Calculated properties

Mg-doped wurtzite ZnO with Mg on 66.7% of cation sites, (0001) thin film, in-plane biaxial strain -1%, one Mg32Zn16O48 quasirandom supercell, homogeneous ferroelectric switching along the path through the planar h-BN-like configuration | LDA | switched charge density along c divided by two (Ps) 84.9 μC/cm2
AlN in the flat-layer P6_3/mmc-type hexagonal structure (planarity imposed), with Ca on 16.7% and Si on 16.7% of cation sites, stress-free, Al32Ca8Si8N48 SQS supercell, one configuration | LDA (remark: not checked against measurements) | unit-cell dimension a 3.354 Å | c-axis lattice parameter 4.226 Å
V_O with added F near the a-SiO2/a-InGaZnO4 interface (model 2), 1.7 angstroms inside the SiO2 (amorphous) from interface 1 | r2SCAN (remark: one site in one model; includes a wider rearrangement of the stack; a nearby site is lower; a lower state of another sort isn't counted; not checked against measurements) | detachment energy of fluorine as a free atom when the Fermi level lies at the valence band edge of amorphous InGaZnO4 4.97 eV | binding energy Eb referenced to an isolated F atom, positive for a bound state, for the Fermi level at the middle of the amorphous InGaZnO4 band gap 5.73 eV
ZrO2 in the polar orthorhombic (Pca2₁) phase with anion-site N (3.12%) and compensating vacancies on 1.56% of the O sites, 0% biaxially strained single-domain (001) film, Zr32O61N2 cell, axes 1 and 3 along the long axis and the fluorite-referenced polarization, respectively | LDA (remark: not checked against measurements) | e33 piezoelectric coefficient -1.39 C m⁻² | e31 piezoelectric coefficient -0.87 C m⁻² | e32 piezoelectric coefficient -1.50 C m⁻² | e15 piezoelectric coefficient -0.11 C m⁻² | e24 piezoelectric coefficient 0.75 C m⁻²
the reaction CH3C(O)2N* → CH3C(O)N* + O* on Cu(111) | harmonic transition-state theory on rev-vdW-DF2 (remark: this method missed its lab check on barriers) | log10 of the forward rate constant in s⁻¹ at 200 °C 12.2 | log10 of the forward rate constant in s⁻¹ at 300 °C 12.4 | log10 of the forward rate constant in s⁻¹ at 400 °C 12.5 | 300 °C reverse rate constant per site at unit coverages, log10(k/s⁻¹) 0.0
gaseous CHCl, name: chloromethylene | r²SCAN-D4//ωB97X-D3(BJ) (remark: not checked against measurements) | anion VDE 1.76 eV
SiO2 on (11-20) 4H-SiC, O atom (bonded to 1 C at 1.37 Å and 1 Si at 1.66 Å with an angle of 114°; bonded to the added C; 2.8 Å into the amorphous SiO2 from the interface) at interstitial C (charge +2; 3.9 Å into the amorphous SiO2 from the interface) in a stack | HSE06 ΔSCF (remark: atoms' shifts narrowly missed their lab check; one small model of the interface; includes a wider rearrangement of the stack; not converged with the cell's size) | change in the same atom's O 1s binding energy on introducing the defect 0.78 eV
a-SiO2 (4.1 OH/nm²), bis(ethylbenzene)molybdenum adsorbed on a full inhibitor layer of bis(dimethylamino)dimethylsilane (bound by SiMe2(NMe2)2 + H* → SiC4H12N* + C2H7N; 2.1 per nm²), 1.45 nm² supercell, gas pressure 10 Pa | transition-state theory on rev-vdW-DF2//r²SCAN+rVV10 (remark: not checked against measurements; one patch of a glass that a learned potential made; the slab has a lower form; with estimated vibrations) | log10 θ_mol,eq (fractional, non-reactive) at 250 °C -9.5
W(110) (clean surface), (cyclopentadienyl)tris(dimethylamido)hafnium adsorbed on a full inhibitor layer of benzotriazole (bound by benzotriazole → C6H5N3*; 2.0 per nm²), supercell area of 1.48 nm² | transition-state theory on r²SCAN+rVV10 (remark: not checked against measurements; the adsorbed precursor has a lower state, perhaps behind a barrier; with estimated vibrations) | Arrhenius activation energy for molecular desorption (250 °C) 1.14 eV | lg(A/s⁻¹) for desorption of the undissociated molecule, T = 250 °C 19.1 | log10 k_des (k_des in s⁻¹) for desorption of the intact molecule at 150 °C 5.5 | log10 k_des (k_des in s⁻¹) for desorption of the intact molecule at 250 °C 8.1 | log10 k_des (k_des in s⁻¹) for desorption of the intact molecule at 350 °C 9.9
O-site vacancy in the amorphous phase of InGaZnO4, S6 (168-atom structural model) | HSE06 (relaxed in HSE06) (remark: a learned potential made the glass; not checked against measurements) | long-range Em from the lowest-energy site in the +2 charge state 1.40 eV
AlSb (F-43m), La on Al's site | DD-RSH-CAM | dNN(La–Sb) at q = 0 2.98 Å | Δr(La) from the lattice site, q = 0 1.48 Å
SiO2/Si0.75Ge0.25(001) system with the in-plane lattice parameter fixed to that of Si, model's only Si atom bonded to three O and one Si in the Si0.75Ge0.25 in a stack | PBEsol on HSE06 geometries (remark: atoms' shifts narrowly missed their lab check; one small model of the interface; the alloy is an ordered stand-in; the frozen core made Si's shifts 12% too large in test molecules) | initial-state Si 2p binding-energy shift (relative to the mean line inside the Si0.75Ge0.25) 0.80 eV
MgO(100) (clean surface), Si atom (in H9NSi3; bonded to 4 H and N, and to O of the surface) of reacted trisilylamine (rearranged), adsorption density 0.71 nm⁻² | r²SCAN ΔSCF on r²SCAN+rVV10 geometries (remark: not checked against measurements; other products may be lower) | shift in Si 2p3/2 binding energy from that of Si bonded to 3 H and N in SiH3(NSi2H6) vapor -2.65 eV | initial-state part of the Si 2p3/2 shift (relative to Si bonded to 3 H and N in gaseous SiH3(NSi2H6)) -1.21 eV | final-state (screening) part of the Si 2p3/2 shift (relative to Si bonded to 3 H and N in gaseous SiH3(NSi2H6)) -1.44 eV
silicon-rich hydrogenated amorphous silicon nitride (SiN:H) with 13% H (modelled as Si52N56H16), reaction Si-Si + HF → Si-F + H-Si of one molecule with one Si-Si bond, at one 2.56 Å bond picked for a low transition state, with the attacked Si bonded to 1 H, 2 N and 1 Si, and the leaving Si to 1 N and 3 Si at angles of 89°, 118° and 126° to the bond | transition-state theory on r²SCAN+rVV10 (remark: not checked against measurements; the glass is a bond-switching model; other bonds change too; the highest of 4 saddles; a higher saddle may lie on the way; no tunnelling or back reaction) | log₁₀(k0/s⁻¹) at 900 °C, with the zero-point term absorbed into the prefactor k0 12.7
initially bare Si(100), with buckled dimers (p(2×2)), then modified (added Cl: 6.8 per nm²), recoil ejection of SiCl from the surface, kick along the outward normal to the group SiCl as a whole, which has 3 Si-Si bonds to the surface and whose Si lies 1.94 Å below the highest atom, 1.18 nm² cell at 0 K, one trajectory after a recoil of 9.526 eV | r²SCAN molecular dynamics | attractive force drawing SiCl back to the surface after 120.14 fs 0.69 eV/Å | attractive force drawing SiCl back to the surface after 153.33 fs 0.34 eV/Å
bixbyite Y2O3, nearest-neighbor V_O–V_O pair, most favourable atomic arrangement for each defect charge | HSE06 (remark: not checked against measurements) | relaxation volume for q = -1, EF at the VBM 4.3 Å3 | relaxation volume ΔV_rel of the -1 charge state, Fermi energy at the conduction band edge -0.3 Å3